Mg3VRh4 (P4/mmm); r2SCAN; mean Bader basin volume (Mg): 5.1 Å³; mean Bader basin volume (V): 9.5 Å³; mean Bader basin volume (Rh): 22.6 Å³